Calculated properties

atomic I adsorbed on Si-terminated C54-TiSi2(111) precovered with 3.9 (Cp) per nm², slab area 1.82 × 10⁻¹⁴ cm² per cell / rev-vdW-DF2 (remark: the surface itself rearranges; the layer has a lower arrangement that the search missed) / shortest adsorbate-to-substrate I–Si bond distance 2.69 Å / shortest adsorbate-to-substrate I–Ti bond distance 2.80 Å